Simulation summary

| Crystal | Space group | System | Method | Remark | Result |
|---|---|---|---|---|---|
| (100) SrMg2Sn2 surface | P4/nmm, #129 | film thickness 7.1 Å | PBEsol | - | surface formation energy 0.6 J m-2 |
| LiNbO2 | P63/mmc | - | LDA | - | calculated widest DOS gap near the Fermi level E_F 1.651 eV; calculated HOMO-LUMO gap 1.651 eV |
| UCu2P2O10 | C2/m | Se substituting for O (site 4 of 4), 1 in 20 | r2SCANh | doubtful | calculated widest DOS gap near the Fermi level E_F 1.482 eV |
| Ti2MnTe6 | C2/m | - | rVV10 | - | heat of formation -0.5 eV atom⁻¹ |
| ScNbB3 | Cmcm, #63 | - | PET-MAD-S 1.6 (machine-learned potential) | - | minimum optical phonon frequency ω_min at the Γ point (imaginary modes negative) 157.2 cm^-1 |
| InGaSe3 | P21/m, #11 | 2D sheet, N = 3 layers | rVV10 | - | energy of cleavage 0.1 J m-2 |
| La3Li3Sb4 | I-43d, #220 | - | PBEsol | - | heat of formation -0.9 eV atom⁻¹ |
| TiTaCu | P4/nmm, #129 | - | PBEsol | - | heat of formation -0.1 eV atom⁻¹ |
| Fe4Co6NiPd5 | P-1, #2 | - | MACE-MPA-0 (machine-learned potential) | doubtful: the cells may differ in a second way, such as a distortion that only some of them made, so their differences needn't come from the stated change | alloy formation enthalpy from the C2/m parent compounds Fe2Co3Ni3 and Fe2Co3Pd3 15.24 meV atom⁻¹ |
| Hf4Fe | - | (100) thin film, thickness t ≈ 12 Å | HSE06 | - | N(E) within ~0.2 eV of E_F 0.662 states/eV per atom; spin polarisation in the vicinity of the Fermi level 10.14 %; highest spin moment of any atom 1.769 μ_B |
| (001) Mo2Rh2Pt5 surface | C2/m, #12 | film thickness 15.6 Å | HSE12s | - | workfunction 5.0 eV |
| Pt10CdSbSi2 | I4/mmm | - | r2SCAN+rVV10+SOC | - | heat of formation -0.4 eV atom⁻¹ |